First-principles data

Task: estimate the PBE0@PBE result for K3B2Nb3O12 [P31m, trigonal] (+1.6% biaxial strain parallel to (0001)).
Answer: theoretical bandgap energy 4.74 eV

Task: estimate the HSE06@PBE result for a two-dimensional (2D) nanosheet of WMoS4.
Answer: theoretical bandgap energy 2.28 eV